Calculated properties

crystal, symmetry, system, functional, calculated direct band gap [eV]
HgNaSe(010) surface, "C2/m, No. 12", film 10.7 angstroms in thickness, HSE12, 2.801